[HSE06] karrooite (MgTi2O5) (Cmcm), interstitial H (remark: further charges may be stable): transition level above valence band (+1/0) = 3.92 eV, transition level below conduction band (+1/0) = 0.57 eV